First-principles data

* Pb₉Te₂Se (space group C2/m): r²SCAN Pb-site bond distance averaged over the first neighbor shell 3.564 Å